DFT results

Task: estimate the RPBE at r²SCAN's lattice result for Hf-site Al in baddeleyite-type hafnium oxide (C1-symmetric defect with net charge -1).
Answer: average distance between the defect Al atom and 2 neighboring O atoms 1.904 angstrom